DFT results

formula; symmetry; system; method; remark; result
Ta(CH3C(CH2)CH3)I4 on the Al termination of Al3Ta(110); -; -; r2SCAN+rVV10//rev-vdW-DF2; the same calculation in rev-vdW-DF2 missed its lab check; ΔE_form (ref. Ta(s), CH4(g), HI(g), H2(g)) -1.77 eV
diamond cubic Si; Fd-3m; interstitial Rh, net spin 2 μB at charge +1 and 1 μB at charge 0; hybrid DFT (HSE06); "from an extrapolated curve; such barriers missed their lab check, and real ones can be far lower"; classical hole-capture energy barrier from the crossing of the configuration-coordinate curves, initial charge 0 0.03 eV
supported Zn_3 cluster on bare α-Al2O3(0001); -; most stable cluster geometry obtained, surface reaction not included; rev-vdW-DF2; "the same calculation in r2SCAN+rVV10 missed its lab check; may include a change of the surface itself; the flat form isn't level"; binding energy of one atom to the rest of the adsorbed cluster, relative to an isolated adatom (positive if bound) 0.23 eV
Mo(N(CH3)2)3(NH3) adsorbed on Mo/N-terminated β-Mo2N(001); -; -; rev-vdW-DF2; -; "net Bader charge of the adsorbate -0.52 e; change in work function due to adsorption of one adsorbate per 1.62 nm² -1.33 eV; top harmonic vibrational frequency of the adsorbed species 3444 cm^-1"
bixbyite In2O3; Ia-3; Te on O's site, charge 0, atom: O with 4 In at 2.10 to 2.57 Å and 1 Te at 2.68 Å, 2.7 Å from the defect; HSE06 ΔSCF on r2SCAN geometries; such values missed their lab check; O 1s binding energy shift with respect to the pristine bulk -0.64 eV
R3m InGaZnO4 with 25% of the Ga atoms replaced by B (3.1×10²¹ cm⁻³); -; crystal with Ga and Zn in separate layers, periodic array of neutral dopants, at the undoped r2SCAN lattice, site symmetry 3m, no spin-orbit coupling; TASK on r2SCAN geometries; not checked against measurements; "energy of the lowest split conduction-band-edge level in the doped crystal relative to the undoped edge -0.133 eV; spectral weight of the lowest CBM-derived level 79 %; dopant-induced shift of the second-lowest CBM sublevel 2.380 eV; spectral weight carried by the second-lowest level arising from the conduction-band-edge splitting 9 %"
Ru(0001), with a quarter layer of O in hcp hollows (2×2) versus methylated amorphous SiO2 (a model of SiOCH), with 2.8 Si-CH3 and 1.4 OH per nm²; -; initial uptake of tricarbonyl(2,3-dimethylbutadiene)ruthenium with no inhibitor, partial pressure of the precursor: 10 Pa; transition-state theory on r2SCAN+rVV10 (no better than guessing on published processes); "this method missed its lab check on sticking probabilities; first steps on ideal surfaces, not a film's selectivity; one patch of a glass that a learned potential made; the limits are for a further step that takes 1 s or no time; the slab may have a lower form; this approach missed its lab check on selectivity; uptake on O-covered Ru may be too high; uptake on SiOCH may be too low"; "lower limit of log10 of the uptake rate on O-covered Ru over that on SiOCH (250 °C) 12.0; lower limit of log10 of the uptake rate on O-covered Ru over that on SiOCH (350 °C) 11.1; upper limit of log10 of the uptake rate on O-covered Ru over that on SiOCH (250 °C) 13.6; upper limit of log10 of the uptake rate on O-covered Ru over that on SiOCH (350 °C) 13.7"
perovskite-type SrTiO3 in which tin replaces 2 of the titanium atoms in 8 formula units; -; single quasirandom supercell relaxed to zero stress, Cc, pseudocubic axes ordered a ≤ b ≤ c; DFT (PBEsol); "not checked against measurements; omits the quantum motion that keeps real SrTiO3 non-polar; includes local shifts around the defects"; "site-averaged Ti polar displacement δa 0.096 Å; average polar displacement of Ti along b 0.019 Å; mean polar off-centring of titanium along the c axis 0.019 Å"
N on Sb's site in free-standing monolayer antimonene (buckled honeycomb); -; -; rev-vdW-DF2; not checked against measurements; "neutral defect formation energy referenced to N2 gas and solid Sb 1.70 eV; formation energy when neutral (with Sb from the monolayer itself and the rest from the elements) 1.90 eV"
clean platinum (111) surface; -; "reaction MoO2Cl2 → MoO2Cl* + Cl* at a full inhibitor layer of bis(dimethylamino)dimethylsilane (bound by SiMe2(NMe2)2 → SiC6H17N2* + ½ H2; 1.2 per nm²), 1.67 nm² surface unit cell, gas-phase pressure of 10 Pa"; transition-state theory on r2SCAN+rVV10; "not checked against measurements; from a constrained structure, not a true saddle; the product can fall back, so it assumes a further step that takes 1 s; with estimated vibrations"; "log10 of the site-normalized net reaction rate in s⁻¹ at 250 °C, with competing channels neglected 4.2; log10 of the site-normalized net reaction rate in s⁻¹ at 400 °C, with competing channels neglected 4.0; log10 of the site-normalized net reaction rate in s⁻¹ at 550 °C, with competing channels neglected 1.5"
β-Si3N4; P63/m; phosphorus substituting for silicon next to a hydrogen interstitial (P_Si–H_i), net magnetization 1 μB (q = +1), 0 μB (q = 0); HSE06 + one-dimensional multiphonon theory; "it has rearranged away from the named sites; one charge is never the lowest (negative U); from an extrapolated curve; such values missed their lab check badly, and real capture can be far faster"; "direct non-radiative multiphonon capture cross-section for holes at room temperature, defect initially in charge state 0 1.5e-15 cm²; direct non-radiative multiphonon capture cross-section for holes at 150 K, defect initially in charge state 0 2.1e-15 cm²; direct non-radiative multiphonon capture cross-section for holes at 450 K, defect initially in charge state 0 1.2e-15 cm²; nonradiative hole capture coefficient at room temperature, direct multiphonon emission, for a centre initially in charge state 0 1.7e-08 cm³/s; activation energy of the hole capture cross section near 300 K for charge state 0 -0.01 eV"
glassy Ga2O3; -; "O atom (bonded to 3 Ga; 3.08 Å from the defect) (the highest in shift of 3 such) at an O vacancy (charge 0; the missing O was bonded to 3 Ga; nearest metals Ga at 1.3 Å, Ga at 1.8 Å, Ga at 1.9 Å, Ga at 3.2 Å and Ga at 3.4 Å)"; DFT (r2SCAN); "not checked against measurements; a learned potential made the glass; includes a lasting rearrangement of the glass; with the core hole its sign may differ"; "initial-state ΔBE(O 1s) vs. the O mean in the defect-free film 0.85 eV; initial-state O 1s core-level binding energy shift relative to the same atom in the defect-free structure 0.75 eV"
the reaction Ti(N(CH3)2)2* + H* → Ti(N(CH3)2)* + HN(CH3)2* on Si/Ti-terminated C54-TiSi2(131) (axes a < b < c); -; -; RPBE//rev-vdW-DF2; this method puts whole depositions too far uphill; energy of reaction with all species adsorbed separately 0.63 eV
Au_Ta in a-Ta2N; -; arithmetic mean over sites; PBEsol on r2SCAN geometries; "not checked against measurements; a learned potential made the glass"; E_f of the substitutional defect relative to bulk Au and bulk Ta 2.28 eV
amorphous InGaZnO4 (cooled at 270 K/ps); -; "In atom (with a share of the trapped electrons; neighbours O at 2.19, 2.21, 2.31 and 2.31 Å; nearest metal In at 2.83 Å; 3.45 Å from the defect) at interstitial H (charge -1; as a hydroxyl; nearest metals Ga at 2.5 Å, In at 2.7 Å, Zn at 3.0 Å, In at 3.4 Å and In at 3.5 Å)"; HSE06 on r2SCAN geometries; "such values missed their lab check, which had only other elements; a learned potential made the glass; it may ionize in a larger cell; metals trap two of the electrons, and in HSE06 such forms are almost never as stable as charge +1; the sign means little, as η is near 1"; "¹¹⁵In C_Q -211 MHz; quadrupolar asymmetry parameter ηQ 0.88"
a-HfO2 (6.7 OH/nm²); -; "reaction [CH3O3S]* + HfCp(NMe2)3 → NMe2* + [CH3O3S]Hf(C5H5)(NMe2)2* (HfCp(NMe2)3 = (cyclopentadienyl)tris(dimethylamido)hafnium) at a full inhibitor layer of methanesulfonic acid (bound by MeSO3H + OH* → CH3SO3* + H2O; 4.2 per nm²), A = 1.19 nm² per cell"; optB88-vdW//r2SCAN+rVV10; "not checked against measurements; from a constrained structure, not a true saddle; one patch of a glass that a learned potential made"; "transition-state energy relative to the separated reactants 0.91 eV; energy barrier with respect to the adsorbed state 1.90 eV"
amorphous In-Zn oxide (In:Zn = 1:3); -; O atom (bonded to 2 In and 2 Zn at 1.95 to 2.08 Å), defect-free, quenched sample 3; r2SCAN with semicore states; "such values missed their lab check; a learned potential made the glass"; ¹⁷O quadrupole coupling C_Q (eQV_zz/h) 3.52 MHz
the aqueous equilibrium [Al(H2O)6]³⁺ + C3H6NO3⁻ ⇌ [Al(C3H6NO3)(H2O)4]²⁺ + 2 H2O; -; ligand, in any protonation state: L-serinate; DLPNO-CCSD(T)/CBS//B3LYP-D4 plus ωB97M-V/SMD solvation with no outer waters; "the same calculation in ωB97M-V/SMD missed its lab check; the method's mean absolute error on like measurements is 9.5 log units"; common logarithm of the equilibrium binding constant at 25 °C 20.2
pseudomorphic Os on bare ZrN(100); -; -; r2SCAN+rVV10; this method missed its lab check on wetting; "incremental formation energy per atom of layer 1 vs. unstrained bulk metal (negative values indicate wetting) 2.56 eV; energy cost per atom of growing monolayer 2 from strain-free bulk metal 0.29 eV; energy cost per atom of growing monolayer 3 from strain-free bulk metal 0.60 eV; difference in surface energy between the 1 ML-covered and clean substrate, film atoms referenced to the bulk metal 3.91 J/m²; cohesive energy per atom of the first monolayer on the substrate, including film–substrate bonding, vs. free atoms (positive = bound) 6.01 eV"
the aqueous oxidation of the Si-Ge bond of Si(GeH3)(OH)2-GeH3 (a cluster model of SiGe) by HO2⁻; -; 3 further explicit waters, etchant at 1 mol/L, multistep oxidation; ωB97M-V/SMD//B3LYP-D4; this method missed its lab check; "relative electronic energy of the pre-reactive complex (separated reactants set to zero) -79.6 kJ/mol; relative electronic energy of TS1 (Si–O bond forming, separated reactants = 0) -51.9 kJ/mol; electronic energy of the adduct intermediate relative to the separated reactants -72.9 kJ/mol; electronic energy of the second transition state relative to the separated reactants (Ge-O forms, Si-Ge breaks, O-O breaks and H transfer) -52.7 kJ/mol; ΔEel(separated reactants → product complex) -546.2 kJ/mol"
isolated neutral Ar–Au diatomic system; -; most stable electronic state found, E = 0 for the dissociated atoms; scalar-relativistic r2SCAN; not checked against measurements; "interaction energy at a separation of 1.3 Å 41.73 eV; interaction energy at a separation of 1.4 Å 27.36 eV; interaction energy at a separation of 1.5 Å 17.86 eV; interaction energy at a separation of 1.6 Å 11.60 eV; interaction energy at a separation of 1.8 Å 4.843 eV; interaction energy at a separation of 2 Å 2.019 eV"
amorphous Ga-Zn oxide (Ga:Zn = 1:1); -; O atom (bonded to 1 Ga and 2 Zn at 1.81 to 1.99 Å), defect-free, quenched sample 2; r2SCAN with semicore states; "such values missed their lab check; a learned potential made the glass"; ¹⁷O quadrupole coupling C_Q (eQV_zz/h) 4.82 MHz
CCHCHCO* fragmentation step giving CHCHC* + CO* on an Ru(0001) slab; -; -; rev-vdW-DF2; "this method missed its lab check; the saddle is mainly another motion than the bond's breaking"; activation energy from the adsorbed reactant 0.79 eV
boron-doped wurtzite AlN (16.7% of cation sites); -; (0001)-oriented film at -3% biaxial strain, single Al40B8N48 special quasirandom structure; r2SCAN+rVV10; -; "mean atomic charge of Al from Bader analysis 2.50 e; mean atomic charge of B from Bader analysis 2.23 e; mean atomic charge of N from Bader analysis -2.46 e"